Computed values

formula & system & theory & remark & result \\
\hline
amorphous In-Ga-Zn oxide (In:Ga:Zn = 2:2:1) & Zn atom (neighbours O at 1.88, 1.94, 2.01 and 2.03 Å; nearest metal In at 2.92 Å; 2.66 Å from the defect) at interstitial H (charge +1; as a hydroxyl; nearest metals Ga at 2.3 Å, Ga at 2.4 Å, Ga at 2.6 Å, Zn at 2.7 Å and In at 2.7 Å) & LAK on r2SCAN geometries & such values missed their lab check; a learned potential made the glass & zinc-67 quadrupolar coupling C_Q -26.3 MHz; EFG tensor asymmetry 0.37 \\
rutile (titanium dioxide) & v$_{\mathrm{Ti}}$ center, Q = 0, S = 1, ~C1 & PBEsol on HSE06 geometries & the state is in doubt & net unpaired spin on all oxygen atoms combined 1.98 electrons; net unpaired spin on all titanium atoms combined 0.02 electrons \\
interstitial O near the interface of amorphous HfO2 on amorphous SiO2 & 0.7 Å into the amorphous SiO2 from interface 2, bonded to 1 Hf + 1 Si at charge 0, bonded to 2 Hf + 1 Si at charge -2 & DFT-HSE06 & one site in one model; a metastable level; the defect moves or rebonds away from this site; its depth differs with its charge; this method missed its lab check; includes rebonding & mass-weighted distortion ΔQ (0/-1) 21.8 amu^½ Å \\
dried amorphous SiO$_2$ substrate with exposed, strained silicon sites and 1.4 × 10¹⁴ free OH groups per cm² & C atom (bonded to O and 2 C) of intact adsorbed acetone, coverage 0.69 × 10¹⁴ cm⁻² & r2SCAN+rVV10 & one small patch, and a learned potential made the glass; the surface is metastable, as it has a lower form; at best metastable, as a reacted form is lower & C–O bond length 1.25 Å; shortest C–C bond 1.47 Å; maximum C–C bond length 1.48 Å; height above the topmost non-hydrogen atom of the adsorbate-free surface 0.9 Å \\